formula, symmetry, system, theory, remark, result
AsBiK4Na2, P-6m2, "selenium replacing arsenic, 1 of 4 replaced", HSEsol, doubtful, net spin moment of the cell 1 μB
antarcticite (CaCl2H12O6), -, "nitrogen replacing oxygen (3-fold site), 1 of 12 replaced", r2SCAN, -, net spin moment of the cell 1 μB
CdAs2, I4122, "Mn substituting for Cd, 1 in 16", LDA, -, net spin moment of the cell 5 μB; largest spin moment on one atom 4.318 μB
Br2Cl4Cs2S, I4/mmm, "selenium replacing bromine, 1 of 8 replaced", PBEsol, -, net spin moment of the cell 1 μB; largest spin moment on one atom 0.435 μB
ReO2F3, P21/c, "W substituting for Re, 1 in 8", rVV10, -, net spin moment of the cell 1 μB; largest spin moment on one atom 0.520 μB
chalcopyrite-type CuN2P, -, "platinum replacing phosphorus, 10% Pt doping", PBEsol, "doubtful: the moment doesn't fit the electron count, so bands are partly filled on this k-mesh", net spin moment of the cell 0.510 μB; largest spin moment on one atom 0.070 μB
F6MgMnRb2, P4/mmm, "neutral manganese interstitial, simulation box of 30 atoms", PBEsol, not the ground state, net spin moment of the cell 18 μB; largest spin moment on one atom 4.306 μB
A15 Cr3Rh, Pm-3n, "lutetium replacing rhodium, 12.5% Lu doping", EV93, doubtful, net spin moment of the cell 6.492 μB